r2SCAN+rVV10 run on MgMnIrPt (space group F-43m) (remark: not the ground state) finished: magnetic moment = 1.1 μ_B/atom
vdW-DF3-opt2 run on PtZn7 (space group Fm-3m) finished: formation enthalpy = -0.1 eV atom⁻¹
r2SCAN run on W2VTaS8 (space group Imm2) finished: density of electronic states g(E) within roughly 0.4 eV on either side of the Fermi level = 0.159 states/eV per atom, spin polarisation near the Fermi level = -47.13 %, highest spin moment of any atom = 1.274 μ_B
r2SCAN+D3(BJ) run on C6H15N3O7 (space group P21), under 3 GPa (remark: without LO-TO splitting) finished: highest phonon wavenumber at q = 0 (without LO–TO splitting) = 3482 1/cm